At the LDA level, a Zr dopant on a Ta site in tetragonal TaMoN in P4/nmm, No. 129 (substitution level 1/8) (remark: doubtful: it includes the strain energy of another functional's geometry) shows a substitution energy of -1.22 eV.